Calculated properties

DFT-r2SCAN run on SeMoO6 [#65] finished: ΔHf = -1.05 eV/atom
DFT-PBE run on RuNb [#166] finished: ΔHf = 0.06 eV/atom
PW91 run on Au3NaS2 [#227] (remark: doubtful: it includes the strain energy of another functional's geometry) finished: ΔHf = -0.18 eV/atom
SevenNet-l3i5 (machine-learned potential) run on ZnAu [#194] finished: ΔHf = -0.19 eV/atom [measured: ZnAu (Pm-3m): formation enthalpy = -46.1 kJ/mol (298 K)]